CH2C(O)CHC(CH2)O_ads on nickel (111) / r2SCAN+rVV10//rev-vdW-DF2 (remark: the same calculation in rev-vdW-DF2 missed its lab check) / formation energy referenced to gas-phase CH4, H2O and H2 5.44 eV
cyclo-C(CH3)CH2CH2CH2CH2_ads at the Al/Sc-terminated Al3Sc(111) surface / r2SCAN+rVV10//rev-vdW-DF2 (remark: the same calculation in rev-vdW-DF2 missed its lab check) / reaction energy of formation from gaseous CH4 and gaseous H2 4.90 eV
CH3CH(CH3)N/NiSi(111) with mixed Ni/Si termination / rev-vdW-DF2 (remark: this method missed its lab check) / formation energy referenced to gas-phase CH4, NH3 and H2 1.06 eV
Ti(C2H4)I3/γ-TiAl(110) (Al-terminated) / r2SCAN+rVV10//rev-vdW-DF2 (remark: the same calculation in rev-vdW-DF2 missed its lab check; some starts fell apart, so it may be short-lived; the slab's lower magnetic state isn't used) / ΔE_form (ref. Ti(s), CH4(g), HI(g), H2(g)) -3.93 eV